compound & symmetry & case & functional & average DOS within approximately ±0.2 eV of the Fermi level [states/eV per atom] & elastic strain energy [meV/atom] & average in-plane stress (tensile positive) [GPa] \\
\hline
ZrWGa$_{6}$ & C2/m & +1% (010) biaxial strain & PBE & 0.334 & 1.995 & 1.995 \\